DFT results

the gas-phase reaction SiH2Et2 → SiHEt2 + H by a collision-limit estimate on ωB97M(2)//PBE0-D3(BJ) (remark: not checked against measurements) → upper-limit estimate of log10(k_∞ / s⁻¹) at T = 200 °C -26.2, upper-limit estimate of log10(k_∞ / s⁻¹) at T = 300 °C -18.6, upper-limit estimate of log10(k_∞ / s⁻¹) at T = 400 °C -13.3
gas-phase reaction ZnMe(OiPr) → Zn(OiPr) + Me by a collision-limit estimate on ωB97M-V//PBE0-D3(BJ) (remark: not checked against measurements) → upper-limit estimate of log10(k_∞ / s⁻¹) at T = 200 °C -17.4, upper-limit estimate of log10(k_∞ / s⁻¹) at T = 300 °C -11.2, upper-limit estimate of log10(k_∞ / s⁻¹) at T = 400 °C -6.9
gas-phase reaction Bi(tBu)Cl2 → BiCl2 + tBu by a collision-limit estimate on CCSD(T)//PBE0-D3(BJ) (remark: not checked against measurements) → upper-limit estimate of log10(k_∞ / s⁻¹) at T = 200 °C -2.1, upper-limit estimate of log10(k_∞ / s⁻¹) at T = 300 °C 1.8, upper-limit estimate of log10(k_∞ / s⁻¹) at T = 400 °C 4.5
the gas-phase reaction GeF3Cl → GeF3 + Cl by a collision-limit estimate on CCSD(T)//PBE0-D3(BJ) (remark: not checked against measurements) → upper-limit estimate of log10(k_∞ / s⁻¹) at T = 200 °C -26.6, upper-limit estimate of log10(k_∞ / s⁻¹) at T = 300 °C -19.0, upper-limit estimate of log10(k_∞ / s⁻¹) at T = 400 °C -13.6
the gas-phase reaction PbCl2 → PbCl + Cl by a collision-limit estimate on PBE0-D3(BJ) (remark: not checked against measurements; spin-orbit coupling is treated only roughly) → upper-limit estimate of log10(k_∞ / s⁻¹) at T = 200 °C -20.4, upper-limit estimate of log10(k_∞ / s⁻¹) at T = 300 °C -14.1, upper-limit estimate of log10(k_∞ / s⁻¹) at T = 400 °C -9.7
the gas-phase reaction SnF2 → SnF + F by a collision-limit estimate on ωB97M(2)//PBE0-D3(BJ) (remark: not checked against measurements; spin-orbit coupling is treated only roughly) → upper-limit estimate of log10(k_∞ / s⁻¹) at T = 200 °C -39.9, upper-limit estimate of log10(k_∞ / s⁻¹) at T = 300 °C -30.1, upper-limit estimate of log10(k_∞ / s⁻¹) at T = 400 °C -23.3
gas-phase reaction MoCl4(NCMe)2 → MoCl3(NCMe)2 + Cl, NCMe: acetonitrile by a collision-limit estimate on CCSD(T)//PBE0-D3(BJ) (remark: not checked against measurements; a ground state's spin is unsure) → upper-limit estimate of log10(k_∞ / s⁻¹) at T = 200 °C -13.0, upper-limit estimate of log10(k_∞ / s⁻¹) at T = 300 °C -7.8, upper-limit estimate of log10(k_∞ / s⁻¹) at T = 400 °C -4.2
gas-phase reaction BiMe2(SiH3) → BiMe2 + SiH3 by a collision-limit estimate on ωB97M-V//PBE0-D3(BJ) (remark: not checked against measurements) → upper-limit estimate of log10(k_∞ / s⁻¹) at T = 200 °C -6.3, upper-limit estimate of log10(k_∞ / s⁻¹) at T = 300 °C -2.1, upper-limit estimate of log10(k_∞ / s⁻¹) at T = 400 °C 0.8
the gas-phase reaction Rh(EtCp)(C2H4)2 → Rh(C2H4)2 + EtCp by a collision-limit estimate on PBE0-D3(BJ) (remark: not checked against measurements) → upper-limit estimate of log10(k_∞ / s⁻¹) at T = 200 °C -15.1, upper-limit estimate of log10(k_∞ / s⁻¹) at T = 300 °C -8.9, upper-limit estimate of log10(k_∞ / s⁻¹) at T = 400 °C -4.5
the gas-phase reaction Si(nPr)Cl3 → Si(nPr)Cl2 + Cl by a collision-limit estimate on r²SCAN-D4//PBE0-D3(BJ) (remark: not checked against measurements) → upper-limit estimate of log10(k_∞ / s⁻¹) at T = 200 °C -32.9, upper-limit estimate of log10(k_∞ / s⁻¹) at T = 300 °C -24.2, upper-limit estimate of log10(k_∞ / s⁻¹) at T = 400 °C -18.0
gas-phase reaction Se(CF3)Cl → SeCl + CF3 by a collision-limit estimate on PBE0-D3(BJ) (remark: not checked against measurements) → upper-limit estimate of log10(k_∞ / s⁻¹) at T = 200 °C -7.7, upper-limit estimate of log10(k_∞ / s⁻¹) at T = 300 °C -3.2, upper-limit estimate of log10(k_∞ / s⁻¹) at T = 400 °C 0.0
gas-phase reaction MgF → Mg + F by a collision-limit estimate on r²SCAN-D4//PBE0-D3(BJ) (remark: not checked against measurements) → upper-limit estimate of log10(k_∞ / s⁻¹) at T = 200 °C -36.0, upper-limit estimate of log10(k_∞ / s⁻¹) at T = 300 °C -27.2, upper-limit estimate of log10(k_∞ / s⁻¹) at T = 400 °C -21.0
gas-phase reaction ReCl6 → ReCl5 + Cl by a collision-limit estimate on ωB97M-V//PBE0-D3(BJ) (remark: not checked against measurements; spin-orbit coupling is treated only roughly) → upper-limit estimate of log10(k_∞ / s⁻¹) at T = 200 °C 6.9, upper-limit estimate of log10(k_∞ / s⁻¹) at T = 300 °C 8.7, upper-limit estimate of log10(k_∞ / s⁻¹) at T = 400 °C 9.9
gas-phase reaction LaCp2(SMe) → LaCp2 + SMe by a collision-limit estimate on CCSD(T)//PBE0-D3(BJ) (remark: not checked against measurements; a large T1 diagnostic) → upper-limit estimate of log10(k_∞ / s⁻¹) at T = 200 °C -23.3, upper-limit estimate of log10(k_∞ / s⁻¹) at T = 300 °C -16.1, upper-limit estimate of log10(k_∞ / s⁻¹) at T = 400 °C -11.1
gas-phase reaction BF(OH)2 → B(OH)2 + F by a collision-limit estimate on r²SCAN-D4//PBE0-D3(BJ) (remark: not checked against measurements) → upper-limit estimate of log10(k_∞ / s⁻¹) at T = 200 °C -58.4, upper-limit estimate of log10(k_∞ / s⁻¹) at T = 300 °C -45.2, upper-limit estimate of log10(k_∞ / s⁻¹) at T = 400 °C -35.9
gas-phase reaction SnCl3(dmae) → SnCl3 + dmae, dmae: 2-dimethylaminoethoxo by a collision-limit estimate on PBE0-D3(BJ) (remark: not checked against measurements) → upper-limit estimate of log10(k_∞ / s⁻¹) at T = 200 °C -15.6, upper-limit estimate of log10(k_∞ / s⁻¹) at T = 300 °C -9.3, upper-limit estimate of log10(k_∞ / s⁻¹) at T = 400 °C -4.8
gas-phase reaction ScCp2(NEtMe) → ScCp2 + NEtMe by a collision-limit estimate on PBE0-D3(BJ) (remark: not checked against measurements) → upper-limit estimate of log10(k_∞ / s⁻¹) at T = 200 °C -11.4, upper-limit estimate of log10(k_∞ / s⁻¹) at T = 300 °C -5.8, upper-limit estimate of log10(k_∞ / s⁻¹) at T = 400 °C -1.9
gas-phase reaction Hf(NMe2)3(NEtMe) → Hf(NMe2)2(NEtMe) + NMe2 by a collision-limit estimate on PBE0-D3(BJ) (remark: not checked against measurements) → upper-limit estimate of log10(k_∞ / s⁻¹) at T = 200 °C -21.4, upper-limit estimate of log10(k_∞ / s⁻¹) at T = 300 °C -14.1, upper-limit estimate of log10(k_∞ / s⁻¹) at T = 400 °C -9.0
the gas-phase reaction CuEt → Cu + Et by a collision-limit estimate on ωB97M(2)//PBE0-D3(BJ) (remark: not checked against measurements) → upper-limit estimate of log10(k_∞ / s⁻¹) at T = 200 °C -8.2, upper-limit estimate of log10(k_∞ / s⁻¹) at T = 300 °C -3.9, upper-limit estimate of log10(k_∞ / s⁻¹) at T = 400 °C -0.8
the gas-phase reaction Sc(NH2)3 → Sc(NH2)2 + NH2 by a collision-limit estimate on ωB97M-V//PBE0-D3(BJ) (remark: not checked against measurements) → upper-limit estimate of log10(k_∞ / s⁻¹) at T = 200 °C -28.8, upper-limit estimate of log10(k_∞ / s⁻¹) at T = 300 °C -20.6, upper-limit estimate of log10(k_∞ / s⁻¹) at T = 400 °C -14.8
gas-phase reaction ZrF3Cl → ZrF2Cl + F by a collision-limit estimate on r²SCAN-D4//PBE0-D3(BJ) (remark: not checked against measurements) → upper-limit estimate of log10(k_∞ / s⁻¹) at T = 200 °C -53.7, upper-limit estimate of log10(k_∞ / s⁻¹) at T = 300 °C -41.3, upper-limit estimate of log10(k_∞ / s⁻¹) at T = 400 °C -32.6
gas-phase reaction Ni(tfac)2 → Ni(tfac) + tfac, tfac: trifluoroacetylacetonato by a collision-limit estimate on CCSD(T)//PBE0-D3(BJ) (remark: not checked against measurements; a ground state's spin is unsure) → upper-limit estimate of log10(k_∞ / s⁻¹) at T = 200 °C -20.3, upper-limit estimate of log10(k_∞ / s⁻¹) at T = 300 °C -12.9, upper-limit estimate of log10(k_∞ / s⁻¹) at T = 400 °C -7.7
gas-phase reaction BiH2(nPr) → BiH2 + nPr by a collision-limit estimate on ωB97M-V//PBE0-D3(BJ) (remark: not checked against measurements) → upper-limit estimate of log10(k_∞ / s⁻¹) at T = 200 °C -2.1, upper-limit estimate of log10(k_∞ / s⁻¹) at T = 300 °C 1.6, upper-limit estimate of log10(k_∞ / s⁻¹) at T = 400 °C 4.1
the gas-phase reaction Ge(hfac)2 → Ge(hfac) + hfac, hfac: hexafluoroacetylacetonato by a collision-limit estimate on ωB97M(2)//PBE0-D3(BJ) (remark: not checked against measurements) → upper-limit estimate of log10(k_∞ / s⁻¹) at T = 200 °C -15.3, upper-limit estimate of log10(k_∞ / s⁻¹) at T = 300 °C -9.0, upper-limit estimate of log10(k_∞ / s⁻¹) at T = 400 °C -4.5